Within HISS, VRu3 (Pm-3m, #221) is found to have an atomic volume of 13.0 Å3/atom.
Within PET-OMat-S (machine-learned potential), TlFeB2O6 (R-3, #148) (remark: not the ground state) is found to have a compression modulus of 136 GPa.
Within PBEsol+D3, rock-salt MgSe (Fm-3m, #225) (uniaxial [111] strain of -2.25%, laterally clamped) is found to have a strain energy of 4.353 meV atom⁻¹ and an axial stress under uniaxial loading (tensile positive) of -3.045 GPa.
layered perovskite Rb2MgF4 was studied in PBE0, where its calculated band gap equals 9.24 eV.
ilmenite-type ZnSnO3 (+3% biaxial strain parallel to (0001)) was studied in r²SCAN, where its strain energy equals 23.14 meV atom⁻¹ and its half-trace of the in-plane stress tensor (compression negative) equals 10.55 GPa.
MgSc2O (R-3m, #166) was studied in HSE, where its atomic volume equals 17.2 Å3/atom.
Within r²SCAN, Y3BiO7 (Cmcm) is found to have an electron band mass of 0.65 m₀.
Within optPBE-vdW, Cu2HgSnS4 (I-42m) (remark: without LO-TO splitting) is found to have a highest-frequency Γ mode without LO–TO splitting of 315 1/cm.